## alpha-quartz GeO2 in No. 152, F atom occupying an O lattice site neighboring an Al atom occupying a Ge lattice site, charge +1, spin 1/2, about C1 symmetry, nucleus: F with 1 Al at 1.77 Å and 1 Ge at 1.88 Å, part of the defect, 2.87 Å from the atom with the most spin
PBEsol on HSE06 geometries results
remark: HSE06, which gave the structure, may spread the hole too far; in a test radical the isotropic part was over 25% off the all-electron value
isotropic ¹⁹F hyperfine coupling a: -8.49 MHz
axial ¹⁹F hyperfine coupling b (A∥ = a + 2b): 1.15 MHz

## hafnon (HfSiO4), F atom occupying an O lattice site neighboring a B atom occupying a Si lattice site, charge -1, spin 1/2, about Cs symmetry, nucleus: F with 2 Hf at 2.06 to 2.18 Å, part of the defect, 2.64 Å from the atom with the most spin
r²SCAN on HSE06 geometries results
remark: this charge is never the stable one; in a test radical the isotropic part was over 25% off the all-electron value
isotropic ¹⁹F hyperfine coupling a: -1.94 MHz
axial ¹⁹F hyperfine coupling b (A∥ = a + 2b): 1.54 MHz

## monoclinic HfO2 in P21/c, F on O's site next to Si on Hf's site, charge 0, spin 1/2, on the O site with 3 Hf at a mean 2.08 Å, about C1 symmetry, nucleus: F with 2 Hf at 2.07 to 2.19 Å, part of the defect, 2.54 Å from the atom with the most spin
PBEsol on HSE06 geometries results
remark: in a test radical the isotropic part was over 25% off the all-electron value
isotropic ¹⁹F hyperfine coupling a: 335 MHz
axial ¹⁹F hyperfine coupling b (A∥ = a + 2b): 33.6 MHz

## monoclinic ZrO2, Ti atom occupying a Zr lattice site neighboring a F atom occupying an O lattice site, charge 0, spin 1/2, on the O site with 3 Zr at a mean 2.09 Å, about C1 symmetry, nucleus: F with 1 Ti at 2.14 Å and 2 Zr at 2.18 to 2.28 Å, part of the defect, 2.14 Å from the atom with the most spin
r²SCAN on HSE06 geometries results
remark: in a test radical the isotropic part was over 25% off the all-electron value
isotropic ¹⁹F hyperfine coupling a: 4.78 MHz
axial ¹⁹F hyperfine coupling b (A∥ = a + 2b): 10.1 MHz